DFT results

| Crystal | Method | Remark | Result |
|---|---|---|---|
| In0.875Ga0.125As0.5P0.5/In0.875Al0.125As0.375P0.625 heterojunction grown on GaAs0.5625Sb0.4375(110) | HSE06 + spin-orbit coupling | - | conduction-band offset (In0.875Al0.125As0.375P0.625 minus In0.875Ga0.125As0.5P0.5) 0.202 eV; valence-band offset (In0.875Ga0.125As0.5P0.5 minus In0.875Al0.125As0.375P0.625) 0.140 eV; theoretical band gap of In0.875Ga0.125As0.5P0.5 0.903 eV; theoretical band gap of In0.875Al0.125As0.375P0.625 1.244 eV |
| InAsP (87.5% P)/InAsP (37.5% P) heterojunction grown on GaSb(001) | HSE06 + spin-orbit coupling | - | conduction-band offset (InAs0.625P0.375 minus InAs0.125P0.875) -0.237 eV; valence-band offset (InAs0.125P0.875 minus InAs0.625P0.375) -0.104 eV; theoretical band gap of InAs0.125P0.875 0.858 eV; theoretical band gap of InAs0.625P0.375 0.517 eV |
| ZnCdSe (56.25% Zn)/MgSeTe (6.25% Te) heterojunction grown on InP(110) | HSE06 + spin-orbit coupling | - | conduction-band offset (MgSe0.9375Te0.0625 minus Zn0.5625Cd0.4375Se) 0.926 eV; valence-band offset (Zn0.5625Cd0.4375Se minus MgSe0.9375Te0.0625) 0.512 eV; theoretical band gap of Zn0.5625Cd0.4375Se 1.759 eV; theoretical band gap of MgSe0.9375Te0.0625 3.198 eV |
| HgMgTe (18.75% Hg)/ZnMgTe (25% Zn) heterojunction grown on Zn0.25Mg0.75Te(001) | HSE06 + spin-orbit coupling | - | conduction-band offset (Zn0.25Mg0.75Te minus Hg0.1875Mg0.8125Te) 0.452 eV; valence-band offset (Hg0.1875Mg0.8125Te minus Zn0.25Mg0.75Te) 0.110 eV; theoretical band gap of Hg0.1875Mg0.8125Te 2.057 eV; theoretical band gap of Zn0.25Mg0.75Te 2.619 eV |
| β-Al0.75In0.5Ga0.75O3/β-(Al0.375Ga0.625)2O3 heterojunction grown on β-Ga2O3(−201) | a dielectric-dependent hybrid + spin-orbit coupling | - | conduction-band offset (β-(Al0.375Ga0.625)2O3 minus β-Al0.75In0.5Ga0.75O3) 0.359 eV; theoretical band gap of β-Al0.75In0.5Ga0.75O3 4.969 eV; theoretical band gap of β-(Al0.375Ga0.625)2O3 5.731 eV |
| InAsP (31.25% P)/GaAsSb (62.5% Sb) heterojunction grown on GaAs0.375Sb0.625(001) | HSE06 + spin-orbit coupling | - | conduction-band offset (GaAs0.375Sb0.625 minus InAs0.6875P0.3125) 0.490 eV; valence-band offset (InAs0.6875P0.3125 minus GaAs0.375Sb0.625) -0.494 eV; theoretical band gap of InAs0.6875P0.3125 0.620 eV; theoretical band gap of GaAs0.375Sb0.625 0.616 eV |
| Ba0.5Ca0.5TiO3/KTaO3 heterojunction grown on KTaO3(001) | a dielectric-dependent hybrid + spin-orbit coupling | this method failed a lab check: barrier for electrons | conduction-band offset (KTaO3 minus Ba0.5Ca0.5TiO3) 0.166 eV |
| YInO3/KNbO3 on KNbO3(001) | a dielectric-dependent hybrid + spin-orbit coupling | this method failed a lab check: barrier for electrons | conduction-band offset (KNbO3 minus YInO3) -1.940 eV |